Simulation summary

Calculations on a neutral interstitial hydrogen atom (H_{i}) in Mg6TiO8 [Fm-3m] (30-atom cell) with GGA-PBEsol yield a total magnetization of the cell of 1 Bohr magnetons and a largest local magnetic moment (spin contribution) of 0.403 Bohr magnetons.